Computed values

## polar orthorhombic (Pca21) ZrO2 with Sc on 6.25% of the cation sites, compensating vacancies on 1.56% of the O sites and uncompensated vacancies on 3.12% of the O sites, stress-free, one quasi-random Zr30Sc2O61 cell, single domain, axis 1 the long one and 3 along the polarization as counted from fluorite
LDA results
remark: not checked against measurements
piezoelectric tensor component d$_{33}$: -5.5 pm/V
piezoelectric tensor component d$_{31}$: 0.9 pm/V
piezoelectric tensor component d$_{32}$: -2.7 pm/V
piezoelectric tensor component d$_{15}$: -1.1 pm/V
piezoelectric tensor component d$_{24}$: 9.9 pm/V
d$_{33}$,f of a substrate-clamped film along the c axis: -6.18 pm/V

## Li/In co-substituted wurtzite ZnO with cation-site fractions of 4.17% Li and 4.17% In, fully relaxed, single Zn$_{44}$Li$_{2}$In$_{2}$O$_{48}$ SQS, single domain
PBEsol results
remark: the same calculation in r2SCAN+rVV10 missed its lab check
piezoelectric tensor component d$_{33}$: 13.4 pm/V
piezoelectric tensor component d$_{31}$: -6.6 pm/V
piezoelectric tensor component d$_{15}$: -14.4 pm/V
d$_{33}$,f of a substrate-clamped film along the c axis: 6.61 pm/V

## Zn/Sn co-substituted wurtzite AlN with cation-site fractions of 12.5% Zn and 12.5% Sn, fully relaxed, single Al$_{36}$Zn$_{6}$Sn$_{6}$N$_{48}$ SQS, single domain
HSE06 results
remark: the same calculation in r2SCAN+rVV10 missed its lab check
piezoelectric tensor component d$_{33}$: 5.7 pm/V
piezoelectric tensor component d$_{31}$: -2.5 pm/V
piezoelectric tensor component d$_{15}$: -3.6 pm/V
d$_{33}$,f of a substrate-clamped film along the c axis: 4.22 pm/V

## polar orthorhombic (Pca21) HfO2 with In on 6.25% of the cation sites and compensating vacancies on 1.56% of the O sites, stress-free, one quasi-random Hf30In2O63 cell, single domain, axis 1 the long one and 3 along the polarization as counted from fluorite
PBEsol results
remark: not checked against measurements
piezoelectric tensor component d$_{33}$: -1.6 pm/V
piezoelectric tensor component d$_{31}$: -2.5 pm/V
piezoelectric tensor component d$_{32}$: -1.5 pm/V
piezoelectric tensor component d$_{15}$: -1.7 pm/V
piezoelectric tensor component d$_{24}$: 7.5 pm/V
d$_{33}$,f of a substrate-clamped film along the c axis: -2.95 pm/V

## Mg/Hf co-substituted wurtzite AlN with cation-site fractions of 25% Mg and 25% Hf, fully relaxed, single Al$_{24}$Mg$_{12}$Hf$_{12}$N$_{48}$ SQS, single domain
r²SCAN+rVV10 results
remark: this method missed its lab check; uncertain, as one strain is very soft
piezoelectric tensor component d$_{33}$: 48.6 pm/V
piezoelectric tensor component d$_{31}$: -16.8 pm/V
piezoelectric tensor component d$_{15}$: -2.5 pm/V

## Be/Hf co-substituted wurtzite AlN with cation-site fractions of 25% Be and 25% Hf, fully relaxed, single Al$_{24}$Be$_{12}$Hf$_{12}$N$_{48}$ SQS, single domain
r2SCAN results
remark: the same calculation in r2SCAN+rVV10 missed its lab check
piezoelectric tensor component d$_{33}$: 19.8 pm/V
piezoelectric tensor component d$_{31}$: -7.4 pm/V
piezoelectric tensor component d$_{15}$: 0.1 pm/V
d$_{33}$,f of a substrate-clamped film along the c axis: 12.55 pm/V

## polar orthorhombic (Pca21) ZrO$_{2}$ with Al on 18.8% of the cation sites and compensating vacancies on 4.69% of the O sites, fully relaxed, one Zr$_{26}$Al$_{6}$O$_{61}$ special quasirandom structure (SQS), single-domain, x_1 along the long axis and x_3 along P, with P referenced to fluorite
r2SCAN results
remark: not checked against measurements; the polar phase is strongly distorted; functionals disagree widely
piezoelectric tensor component d$_{33}$: -0.2 pm/V
d$_{33}$,f of a substrate-clamped film along the c axis: -1.17 pm/V

## polar orthorhombic (Pca21) ZrO2 with Sr on 3.12% of the cation sites and Mo on 3.12% of the cation sites, stress-free, one quasi-random Zr30SrMoO64 cell, single domain, axis 1 the long one and 3 along the polarization as counted from fluorite
LDA results
remark: not checked against measurements
piezoelectric tensor component d$_{33}$: -3.9 pm/V
piezoelectric tensor component d$_{31}$: -2.2 pm/V
piezoelectric tensor component d$_{32}$: -2.6 pm/V
piezoelectric tensor component d$_{15}$: -2.2 pm/V
piezoelectric tensor component d$_{24}$: 10.4 pm/V
d$_{33}$,f of a substrate-clamped film along the c axis: -5.61 pm/V

## Ti-substituted Pca2₁ HfO$_{2}$, 9.38% of cation sites, fully relaxed, one Hf$_{29}$Ti$_{3}$O$_{64}$ special quasirandom structure (SQS), single-domain, x_1 along the long axis and x_3 along P, with P referenced to fluorite
HSE06 results
remark: not checked against measurements
piezoelectric tensor component d$_{33}$: -2.5 pm/V
piezoelectric tensor component d$_{31}$: -11.6 pm/V
piezoelectric tensor component d$_{32}$: -1.4 pm/V
piezoelectric tensor component d$_{15}$: -9.8 pm/V
piezoelectric tensor component d$_{24}$: 5.2 pm/V
d$_{33}$,f of a substrate-clamped film along the c axis: -4.71 pm/V

## wurtzite Al0.67Sc0.33N with Mg on 2.08% of the cation sites and Ti on 2.08% of the cation sites, stress-free, one quasi-random Al30Sc16TiMgN48 cell, single domain
r2SCAN results
remark: the same calculation in r2SCAN+rVV10 missed its lab check
piezoelectric tensor component d$_{33}$: 23.0 pm/V
piezoelectric tensor component d$_{31}$: -8.1 pm/V
piezoelectric tensor component d$_{15}$: -2.2 pm/V
d$_{33}$,f of a substrate-clamped film along the c axis: 12.48 pm/V

## wurtzite AlN with substitutional Hf (8.33% of cations) and substitutional C (8.33% of anions), fully relaxed, single Al$_{44}$Hf$_{4}$C$_{4}$N$_{44}$ SQS, single domain
PBEsol results
remark: the same calculation in r2SCAN+rVV10 missed its lab check
piezoelectric tensor component d$_{33}$: 9.7 pm/V
piezoelectric tensor component d$_{31}$: -3.6 pm/V
piezoelectric tensor component d$_{15}$: -2.4 pm/V
d$_{33}$,f of a substrate-clamped film along the c axis: 7.21 pm/V

## wurtzite AlN with B on 16.7% of the cation sites, with the dopants confined to every second basal plane, stress-free, Al40B8N48 cell, single domain
r²SCAN+rVV10 results
remark: this method missed its lab check
piezoelectric tensor component d$_{33}$: 4.8 pm/V
piezoelectric tensor component d$_{31}$: -1.9 pm/V
piezoelectric tensor component d$_{15}$: -1.5 pm/V
d$_{33}$,f of a substrate-clamped film along the c axis: 3.75 pm/V

## polar Pca2₁ phase of HfO$_{2}$ with 6.25 cat.% Sc and 6.25 cat.% Nb, fully relaxed, one Hf$_{28}$Sc$_{2}$Nb$_{2}$O$_{64}$ special quasirandom structure (SQS), single-domain, x_1 along the long axis and x_3 along P, with P referenced to fluorite
LDA results
remark: not checked against measurements
piezoelectric tensor component d$_{33}$: -2.4 pm/V
piezoelectric tensor component d$_{31}$: -1.8 pm/V
piezoelectric tensor component d$_{32}$: -1.9 pm/V
piezoelectric tensor component d$_{15}$: -2.0 pm/V
piezoelectric tensor component d$_{24}$: 7.8 pm/V
d$_{33}$,f of a substrate-clamped film along the c axis: -3.66 pm/V

## wurtzite GaN with As on 2.08% of the anion sites, stress-free, Ga48N47As cell, single domain
r²SCAN+rVV10 results
remark: this method missed its lab check
piezoelectric tensor component d$_{33}$: 2.6 pm/V
piezoelectric tensor component d$_{31}$: -1.3 pm/V
piezoelectric tensor component d$_{15}$: -3.1 pm/V
d$_{33}$,f of a substrate-clamped film along the c axis: 1.91 pm/V

## wurtzite Zn$_{0.67}$Mg$_{0.33}$O:Zr with 2.08% cation-site substitution and 2.08% of cation sites vacant for charge compensation, fully relaxed, single Zn$_{30}$Mg$_{16}$ZrO$_{48}$ SQS, single domain
r²SCAN+rVV10 results
remark: this method missed its lab check
piezoelectric tensor component d$_{33}$: 36.6 pm/V
piezoelectric tensor component d$_{31}$: -14.0 pm/V
piezoelectric tensor component d$_{15}$: -9.6 pm/V
d$_{33}$,f of a substrate-clamped film along the c axis: 14.55 pm/V

## polar orthorhombic (Pca21) Hf$_{0.5}$Zr$_{0.5}$O$_{2}$ with Cr on 12.5% of the cation sites and compensating vacancies on 3.12% of the O sites, fully relaxed, one Hf$_{14}$Zr$_{14}$Cr$_{4}$O$_{62}$ special quasirandom structure (SQS), single-domain, x_1 along the long axis and x_3 along P, with P referenced to fluorite
HSE06 results
remark: not checked against measurements
piezoelectric tensor component d$_{33}$: -5.0 pm/V
piezoelectric tensor component d$_{31}$: -5.6 pm/V
piezoelectric tensor component d$_{32}$: -1.0 pm/V
piezoelectric tensor component d$_{15}$: -5.7 pm/V
piezoelectric tensor component d$_{24}$: 2.9 pm/V
d$_{33}$,f of a substrate-clamped film along the c axis: -6.07 pm/V

## polar orthorhombic (Pca21) HfO2 with Mo on 12.5% of the cation sites and compensating vacancies on 6.25% of the cation sites, stress-free, one quasi-random Hf26Mo4O64 cell, single domain, axis 1 the long one and 3 along the polarization as counted from fluorite
HSE06 results
remark: not checked against measurements; uncertain, as one strain is very soft; functionals disagree widely
piezoelectric tensor component d$_{33}$: -1.0 pm/V

## polar orthorhombic (space group No. 29) ZrO$_{2}$ co-substituted with Gd (6.25% of cation sites) and Sc (6.25% of cation sites) plus compensating O-site vacancies (3.12% of O sites), fully relaxed, one Zr$_{28}$Gd$_{2}$Sc$_{2}$O$_{62}$ special quasirandom structure (SQS), single-domain, x_1 along the long axis and x_3 along P, with P referenced to fluorite
r2SCAN results
remark: not checked against measurements; a more distorted form of the stress-free polar phase is lower
piezoelectric tensor component d$_{33}$: -1.2 pm/V
piezoelectric tensor component d$_{31}$: -0.8 pm/V
piezoelectric tensor component d$_{32}$: -3.7 pm/V
piezoelectric tensor component d$_{15}$: -1.1 pm/V
piezoelectric tensor component d$_{24}$: 10.3 pm/V
d$_{33}$,f of a substrate-clamped film along the c axis: -2.72 pm/V

## Sn-doped polar orthorhombic (Pca2_1) HfO$_{2}$ with Sn on 6.25% of the cation sites and uncompensated vacancies on 3.12% of the O sites, fully relaxed, one Hf$_{30}$Sn$_{2}$O$_{62}$ special quasirandom structure (SQS), single-domain, x_1 along the long axis and x_3 along P, with P referenced to fluorite
r²SCAN+rVV10 results
remark: not checked against measurements
piezoelectric tensor component d$_{33}$: -1.6 pm/V
piezoelectric tensor component d$_{31}$: -3.5 pm/V
piezoelectric tensor component d$_{32}$: -2.8 pm/V
piezoelectric tensor component d$_{15}$: -3.6 pm/V
piezoelectric tensor component d$_{24}$: 6.1 pm/V
d$_{33}$,f of a substrate-clamped film along the c axis: -3.43 pm/V

## Pca2₁ ZrO$_{2}$ with Ce on 6.25% of cation sites, the dopants filling neighbouring cation planes one after another along b, zero external stress, Zr$_{30}$Ce$_{2}$O$_{64}$ periodic cell, one domain, index 1 for the long axis and 3 for the polar axis, pointing along P relative to fluorite
r²SCAN+rVV10 results
remark: not checked against measurements
piezoelectric tensor component d$_{33}$: -3.4 pm/V
piezoelectric tensor component d$_{31}$: -2.2 pm/V
piezoelectric tensor component d$_{32}$: -3.1 pm/V
piezoelectric tensor component d$_{15}$: -2.6 pm/V
piezoelectric tensor component d$_{24}$: 8.6 pm/V
d$_{33}$,f of a substrate-clamped film along the c axis: -5.21 pm/V

## wurtzite AlN with substitutional Ti (8.33% of cations) and substitutional C (8.33% of anions), fully relaxed, single Al$_{44}$Ti$_{4}$C$_{4}$N$_{44}$ SQS, single domain
HSE06 results
remark: the same calculation in r2SCAN+rVV10 missed its lab check
piezoelectric tensor component d$_{33}$: 7.5 pm/V
piezoelectric tensor component d$_{31}$: -2.8 pm/V
piezoelectric tensor component d$_{15}$: -2.1 pm/V
d$_{33}$,f of a substrate-clamped film along the c axis: 5.44 pm/V

## Ce-substituted Pca2₁ Hf$_{0.5}$Zr$_{0.5}$O$_{2}$, 18.8% of cation sites, fully relaxed, one Hf$_{13}$Zr$_{13}$Ce$_{6}$O$_{64}$ special quasirandom structure (SQS), single-domain, x_1 along the long axis and x_3 along P, with P referenced to fluorite
PBEsol results
remark: not checked against measurements
piezoelectric tensor component d$_{33}$: -2.3 pm/V
piezoelectric tensor component d$_{31}$: -0.8 pm/V
piezoelectric tensor component d$_{32}$: -2.2 pm/V
piezoelectric tensor component d$_{15}$: -1.1 pm/V
piezoelectric tensor component d$_{24}$: 9.9 pm/V
d$_{33}$,f of a substrate-clamped film along the c axis: -3.42 pm/V

## Al$_{0.75}$Sc$_{0.25}$N in the wurtzite structure with 4.17% of its cations and 4.17% of its nitrogen atoms removed to form compensating vacancies, fully relaxed, single Al$_{34}$Sc$_{12}$N$_{46}$ SQS, single domain
r²SCAN+rVV10 results
piezoelectric tensor component d$_{33}$: 26.2 pm/V
piezoelectric tensor component d$_{31}$: -8.0 pm/V
piezoelectric tensor component d$_{15}$: -1.8 pm/V
d$_{33}$,f of a substrate-clamped film along the c axis: 16.10 pm/V

## orthorhombic (oIII, Pca2_1) Hf$_{0.5}$Zr$_{0.5}$O$_{2}$ with 3.12% of its oxygen sites left vacant without charge compensation, fully relaxed, one Hf$_{16}$Zr$_{16}$O$_{62}$ special quasirandom structure (SQS), single-domain, x_1 along the long axis and x_3 along P, with P referenced to fluorite
r²SCAN+rVV10 results
remark: not checked against measurements
piezoelectric tensor component d$_{33}$: -3.9 pm/V
piezoelectric tensor component d$_{31}$: -1.6 pm/V
piezoelectric tensor component d$_{32}$: -2.3 pm/V
piezoelectric tensor component d$_{15}$: -2.2 pm/V
piezoelectric tensor component d$_{24}$: 7.3 pm/V
d$_{33}$,f of a substrate-clamped film along the c axis: -5.22 pm/V

## wurtzite AlN with Ga on 83.3% of the cation sites, stress-free, one quasi-random Ga40Al8N48 cell, single domain
HSE06 results
remark: the same calculation in r2SCAN+rVV10 missed its lab check
piezoelectric tensor component d$_{33}$: 2.9 pm/V
piezoelectric tensor component d$_{31}$: -1.4 pm/V
piezoelectric tensor component d$_{15}$: -3.0 pm/V
d$_{33}$,f of a substrate-clamped film along the c axis: 2.15 pm/V

## Pca2_1 Hf$_{0.5}$Zr$_{0.5}$O$_{2}$:Y with 6.25% Y on the cation sublattice and 1.56% compensating plus 3.12% uncompensated V_O on the O sublattice, fully relaxed, one Hf$_{15}$Zr$_{15}$Y$_{2}$O$_{61}$ special quasirandom structure (SQS), single-domain, x_1 along the long axis and x_3 along P, with P referenced to fluorite
r²SCAN+rVV10 results
remark: not checked against measurements
piezoelectric tensor component d$_{33}$: -3.6 pm/V
piezoelectric tensor component d$_{31}$: -0.9 pm/V
piezoelectric tensor component d$_{32}$: -2.5 pm/V
piezoelectric tensor component d$_{15}$: -2.2 pm/V
piezoelectric tensor component d$_{24}$: 7.5 pm/V
d$_{33}$,f of a substrate-clamped film along the c axis: -4.81 pm/V

## polar orthorhombic (Pca21) HfO$_{2}$ with Al on 12.5% of the cation sites and compensating vacancies on 3.12% of the O sites, fully relaxed, one Hf$_{28}$Al$_{4}$O$_{62}$ special quasirandom structure (SQS), single-domain, x_1 along the long axis and x_3 along P, with P referenced to fluorite
r²SCAN+rVV10 results
remark: not checked against measurements; a more distorted form of the stress-free polar phase is lower; uncertain, as one strain is very soft
piezoelectric tensor component d$_{33}$: -5.6 pm/V
piezoelectric tensor component d$_{31}$: -7.9 pm/V
piezoelectric tensor component d$_{32}$: -0.8 pm/V
piezoelectric tensor component d$_{15}$: -4.8 pm/V
piezoelectric tensor component d$_{24}$: 4.4 pm/V

## boron-doped wurtzite GaN (8.33% of cation sites), fully relaxed, single Ga$_{44}$B$_{4}$N$_{48}$ SQS, single domain
LDA results
remark: the same calculation in r2SCAN+rVV10 missed its lab check
piezoelectric tensor component d$_{33}$: 2.2 pm/V
piezoelectric tensor component d$_{31}$: -1.3 pm/V
piezoelectric tensor component d$_{15}$: -2.8 pm/V
d$_{33}$,f of a substrate-clamped film along the c axis: 1.61 pm/V

## polar Pca2₁ phase of HfO$_{2}$ with 3.12 cat.% Sc and 3.12 cat.% Ta, fully relaxed, one Hf$_{30}$ScTaO$_{64}$ special quasirandom structure (SQS), single-domain, x_1 along the long axis and x_3 along P, with P referenced to fluorite
PBEsol results
remark: not checked against measurements
piezoelectric tensor component d$_{33}$: -1.9 pm/V
piezoelectric tensor component d$_{31}$: -2.8 pm/V
piezoelectric tensor component d$_{32}$: -1.9 pm/V
piezoelectric tensor component d$_{15}$: -2.7 pm/V
piezoelectric tensor component d$_{24}$: 7.6 pm/V
d$_{33}$,f of a substrate-clamped film along the c axis: -3.41 pm/V

## polar orthorhombic (Pca21) Hf$_{0.5}$Zr$_{0.5}$O$_{2}$ with Ga on 18.8% of the cation sites and compensating vacancies on 4.69% of the O sites, fully relaxed, one Hf$_{13}$Zr$_{13}$Ga$_{6}$O$_{61}$ special quasirandom structure (SQS), single-domain, x_1 along the long axis and x_3 along P, with P referenced to fluorite
r²SCAN+rVV10 results
remark: not checked against measurements
piezoelectric tensor component d$_{33}$: -3.9 pm/V
piezoelectric tensor component d$_{31}$: -1.0 pm/V
piezoelectric tensor component d$_{32}$: -1.5 pm/V
piezoelectric tensor component d$_{15}$: -0.2 pm/V
piezoelectric tensor component d$_{24}$: 6.9 pm/V
d$_{33}$,f of a substrate-clamped film along the c axis: -4.68 pm/V

## polar orthorhombic (Pca21) ZrO2 with Pb on 6.25% of the cation sites and compensating vacancies on 3.12% of the O sites, stress-free, one quasi-random Zr30Pb2O62 cell, single domain, axis 1 the long one and 3 along the polarization as counted from fluorite
LDA results
remark: not checked against measurements
piezoelectric tensor component d$_{33}$: -3.3 pm/V
piezoelectric tensor component d$_{31}$: -0.8 pm/V
piezoelectric tensor component d$_{32}$: -4.5 pm/V
piezoelectric tensor component d$_{15}$: -1.7 pm/V
piezoelectric tensor component d$_{24}$: 8.7 pm/V
d$_{33}$,f of a substrate-clamped film along the c axis: -5.08 pm/V

## polar orthorhombic (Pca21) ZrO2 with Y on 12.5% of the cation sites and compensating vacancies on 3.12% of the O sites, with the dopants filling adjacent cation planes in turn, normal to the polar phase's b axis, stress-free, Zr28Y4O62 cell, single domain, axis 1 the long one and 3 along the polarization as counted from fluorite
HSE06 results
remark: not checked against measurements; the polar phase is strongly distorted; functionals disagree widely
piezoelectric tensor component d$_{33}$: 0.3 pm/V
d$_{33}$,f of a substrate-clamped film along the c axis: -0.80 pm/V